Calculated properties

Formula; Space group; Theory; Bulk modulus B0 [GPa]
C3 Ge1 Ti4; P-43m, No. 215; PET-MAD-S 1.6 (machine-learned potential); 135
ordered Hf0.2Zr0.8O2; R-3m, No. 166; MACE-MPA-0 (machine-learned potential); 234
W2Mo2S3Te5; Pm; PET-MAD-S 1.6+D3(BJ) (machine-learned potential); 35
MgZn3S3Te; P3m1; DFT (PBEsol); 63